Calculated properties

When ZnZrNb2O8 (P2) is calculated with HSE06, the high-frequency relative permittivity is 4.70, the lowest optical phonon frequency at Γ is 109 cm-1 and the highest zone-centre phonon wavenumber with the longitudinal-optical (LO) correction is 863 cm-1.

When NdZnSbO (P4/nmm) is calculated with HSEsol, the high-frequency relative permittivity is 9.95, the lowest optical phonon frequency at Γ is 57 cm-1 and the highest zone-centre phonon wavenumber with the longitudinal-optical (LO) correction is 521 cm-1.

When B2O4Pd (I-42d) is calculated with r2SCAN0, the high-frequency relative permittivity is 3.51, the lowest optical phonon frequency at Γ is 112 cm-1 and the highest zone-centre phonon wavenumber with the longitudinal-optical (LO) correction is 1244 cm-1.

We ran r2SCANh on HfTiO4 (P21212) and found that its high-frequency relative permittivity is 5.17, its lowest optical phonon frequency at Γ is 103 cm-1 and its highest zone-centre phonon wavenumber with the longitudinal-optical (LO) correction is 814 cm-1.

We ran r2SCAN on O8SnTi3 (P2) and found that its high-frequency relative permittivity is 5.88, its lowest optical phonon frequency at Γ is 135 cm-1, its highest zone-centre phonon wavenumber with the longitudinal-optical (LO) correction is 827 cm-1, its lowest polar phonon frequency is 135 cm-1 and its birefringence in the static limit is 3.19.

We ran HSE06 on La4Ga2O9 (P21/c) and found that its high-frequency relative permittivity is 3.51, its lowest optical phonon frequency at Γ is 65 cm-1 and its highest zone-centre phonon wavenumber with the longitudinal-optical (LO) correction is 774 cm-1.

When AsGeSe (Pnna) is calculated with r2SCAN, the high-frequency relative permittivity is 8.71.

We ran r2SCAN on GePtS (Pca21) and found that its high-frequency relative permittivity is 15.80, its lowest optical phonon frequency is 110 cm-1, its highest zone-centre phonon wavenumber with the longitudinal-optical (LO) correction is 364 cm-1, its maximum principal refractive index n_max is 4.01 and its average Born effective charge of Pt is -2.16 e.

We ran r2SCAN on Hf3O8Sn (P2) and found that its high-frequency relative permittivity is 4.32, its lowest optical phonon frequency at Γ is 109 cm-1, its highest zone-centre phonon wavenumber with the longitudinal-optical (LO) correction is 774 cm-1 and its mean wavenumber of the polar vibrational modes is 244 cm-1.

We ran PBEsol+U, on the structure from r2SCAN on Ca3Mo2O7 (Cmc21) and found that its high-frequency relative permittivity is 5.84.

When Al2SeSi (I-42d) is calculated with r2SCANh, the high-frequency relative permittivity is 8.52, the lowest optical phonon frequency at Γ is 104 cm-1 and the highest zone-centre phonon wavenumber with the longitudinal-optical (LO) correction is 501 cm-1.

When Gd3YO6 (Ia-3) is calculated with HSE06, on the structure from r2SCAN, the high-frequency relative permittivity is 3.69.

We ran r2SCANh on LaGaTe2 (P21/m) and found that its high-frequency relative permittivity is 12.81, its lowest optical phonon frequency at Γ is 51 cm-1 and its highest zone-centre phonon wavenumber with the longitudinal-optical (LO) correction is 196 cm-1.

We ran r2SCANh on double perovskite AlNbO6Sr2 and found that its high-frequency relative permittivity is 4.06, its lowest optical phonon frequency at Γ is 55 cm-1 and its highest zone-centre phonon wavenumber with the longitudinal-optical (LO) correction is 864 cm-1.

We ran B3LYP on hexagonal InGaO3 (P63/mmc) and found that its high-frequency relative permittivity is 3.94, its lowest optical phonon frequency at Γ is 85 cm-1 and its highest zone-centre phonon wavenumber with the longitudinal-optical (LO) correction is 657 cm-1.

When Cs2GeHgTe4 (I-42m) is calculated with r2SCAN, the high-frequency relative permittivity is 6.82.